DFT results

formula; space group; method; formation energy [eV per atom]
Cu2SnS2Se; Cmc21; r²SCAN; -0.40